Computed values

According to r2SCAN, the (1 0 2) surface plane of Tb$_4$RuTe (Pnma) has a surface energy γ of 0.80 J/m².